{"compound": "YRhTe", "space_group": "F4̄3m, #216", "method": "the RPA on a second structure type (on r2SCAN's orbitals)", "relative energy ΔE of the ZrBeSi structure type (RPA) [meV atom⁻¹]": 134}
{"compound": "ThRhSb", "space_group": "F4̄3m, #216", "method": "the RPA on a second structure type (on r2SCAN's orbitals)", "relative energy ΔE of the ZrBeSi structure type (RPA) [meV atom⁻¹]": 167, "unsigned energy difference vs. the ZrBeSi-type structure (RPA) [meV atom⁻¹]": 167}
{"compound": "ZrRhAs", "space_group": "F4̄3m, #216", "method": "the RPA on a second structure type (on r2SCAN's orbitals)", "relative energy ΔE of the ZrBeSi structure type (RPA) [meV atom⁻¹]": 201}
{"compound": "ScPtBi", "space_group": "F4̄3m, #216", "method": "the RPA on a second structure type (on r2SCAN's orbitals)", "relative energy ΔE of the ZrBeSi structure type (RPA) [meV atom⁻¹]": 310}
{"compound": "half-Heusler YPdSb", "method": "the RPA on a second structure type (on r2SCAN's orbitals)", "relative energy ΔE of the ZrBeSi structure type (RPA) [meV atom⁻¹]": 134, "unsigned energy difference vs. the ZrBeSi-type structure (RPA) [meV atom⁻¹]": 134}
{"compound": "MgCuAs", "space_group": "F-43m", "method": "the RPA on a second structure type (on r2SCAN's orbitals)", "relative energy ΔE of the ZrBeSi structure type (RPA) [meV atom⁻¹]": 38}
{"compound": "half-Heusler MgCuBi", "method": "the RPA on a second structure type (on r2SCAN's orbitals)", "relative energy ΔE of the ZrBeSi structure type (RPA) [meV atom⁻¹]": 214}
{"compound": "half-Heusler ScNiSb", "method": "the RPA on a second structure type (on r2SCAN's orbitals)", "relative energy ΔE of the ZrBeSi structure type (RPA) [meV atom⁻¹]": 252, "unsigned energy difference vs. the ZrBeSi-type structure (RPA) [meV atom⁻¹]": 252}
{"compound": "magnesium silver antimonide", "space_group": "F4̄3m, #216", "method": "the RPA on a second structure type (on r2SCAN's orbitals)", "relative energy ΔE of the ZrBeSi structure type (RPA) [meV atom⁻¹]": 162, "unsigned energy difference vs. the ZrBeSi-type structure (RPA) [meV atom⁻¹]": 162}